DFT results

In the lab, Al2O3 (R-3c) shows a band gap of 8.86 eV (sapphire, perpendicular orientation). RPBE predicts that corundum (alumina) has a theoretical bandgap energy of 6.00 eV.
DFT-PBEsol gives triclinic SnMg4GeSi2N8 (space group P1, No. 1) a cell volume per atom of 11.7 Å³ per atom.
DFT (LDA) predicts that an atomically thin sheet of monoclinic Ga2SeS (space group C2/m, No. 12) (1 layer) has a directionally averaged hole effective mass (harmonic mean) of 2.877 mₑ.
When Tl3AsSe3 (R3m) is measured, a = 9.8, c = 7.08 Å and the density is 7.83 g/cm³. DFT-r2SCAN predicts that rhombohedral thallium arsenic selenide (space group R3m, No. 160) has a lattice constant a of 10.06 Å, a cell length c of 7.214 Å, a density ρ of 7.290 g/cm3, a ⟨d_NN⟩ of 2.732 Å and an average distance from Se to the nearest atom of 2.403 Å.
RPBE gives the (100) surface of MgGeO3 (space group C2/m) (6.2 Å film) an E_vac − E_VBM of 7.62 eV.
DFT-PBEsol gives a neutral Mg vacancy (site 1 of 2) in MgZn2S3 (space group P3m1) (36-atom cell) (remark: doubtful: the moment doesn't fit the electron count, so bands are partly filled on this k-mesh) a theoretical widest gap in the density of states around E_F of 1.970 eV and a theoretical energy separation between the highest filled and lowest empty states of 0.000 eV.
PBEsol+D3 gives monoclinic SnPbI4 (space group P2/m, No. 10) (remark: doubtful: it includes the strain energy of another functional's geometry) a ΔE_f of -0.89 eV per atom.
DFT (LDA) predicts that the (11-20) face of trigonal Sn3Ge (space group P3m1, No. 156) (4.5 Å film, hydrogen-capped) (remark: doubtful: it includes the strain energy of another functional's geometry) has a surface energy γ relative to the bulk crystal and gas-phase H2 of 0.357 J m⁻².
DFT-PBEsol gives orthorhombic Nb2VTiO8 (space group Immm, No. 71) a density ρ of 5.236 g/cm3, a ⟨d_NN⟩ of 1.976 Å, a lattice constant a of 5.926 Å, a cell length b of 6.596 Å, a cell length c of 6.696 Å and an average distance between V and its 6 nearest neighbours of 1.980 Å.
MACE-MPA-0 (machine-learned potential) predicts that monoclinic Ti2ZrGeO8 (space group Pm, No. 6) has a cell volume per atom of 18.0 Å³ per atom.
r2SCAN+D3(BJ) predicts that a cadmium substitutional on indium (Cd_In) (site 5 of 6) in trigonal In6Te3Se2S (space group P3m1, No. 156) (5.56% Cd) has a lattice constant a of 4.160 Å, a cell length c of 25.52 Å, an average bond length at the dopant site (4 nearest neighbors) of 2.785 Å and a change in average atomic volume of -0.724 %.
DFT-PBEsol predicts that a neutral platinum-site vacancy (V_Pt) in cubic Ni6PtFe (space group Fm-3m, No. 225) (32-atom cell) has a mean density of states in a window of roughly ±0.4 eV centred on E_F of 1.168 states/eV per atom, a spin polarisation of the electronic states near the Fermi level of -59.16 %, a total magnetic moment per cell of 28.42 μ_B and a maximum local spin moment of 2.971 μ_B.
DFT-PBE predicts that the (11-20) face of rhombohedral SnPbSeTe (space group R3m, No. 160) (8.8 Å film) has an electron affinity (EA) of 3.79 eV.
PBE+D3(BJ) predicts that the (001) face of monoclinic copper diphosphide (space group P2_1/c, No. 14) (13.9 Å film) has an E_vac − E_VBM of 5.33 eV.
As measured, bulk BiSbSe2Te (phase not stated) has a band gap of 0.3 eV (single crystal, approximate, bulk gap of topological insulator). optB86b-vdW gives an atomically thin sheet of monoclinic BiSbSe2Te (space group C2/m, No. 12) (2 layers) a theoretical bandgap energy of 0.52 eV.
DFT (LDA) gives the (11-20) face of trigonal AlGaP2 (space group P3m1, No. 156) (7.7 Å film) an electron affinity (EA) of 3.98 eV.